Calculated properties

Calculations on decomposition of surface-bound cyclo[C(C(C)(CH3))CCC(CH)CHCH] to adsorbed cyclo[C(C(C)(CH3))CCC(C)CHCH] and adsorbed H over Ru(0001) with harmonic transition-state theory on rev-vdW-DF2 (remark: this method missed its lab check on barriers) yield a log10 of the forward rate constant in s⁻¹ (200 °C) of 8.6, a log10 of the forward rate constant in s⁻¹ (300 °C) of 9.5, a log10 of the forward rate constant in s⁻¹ (400 °C) of 10.1 and a log10 of the backward rate constant in s⁻¹ (300 °C, per site at unit coverages) of 8.0.
With harmonic transition-state theory on RPBE//rev-vdW-DF2, we obtain for the reaction Al(CH3)Cl* → AlCl* + CH3* on Mo(321) a log10 of the forward rate constant in s⁻¹ (200 °C) of 10.4, a log10 of the forward rate constant in s⁻¹ (300 °C) of 10.8, a log10 of the forward rate constant in s⁻¹ (400 °C) of 11.0 and a log10 of the backward rate constant in s⁻¹ (300 °C, per site at unit coverages) of 4.0.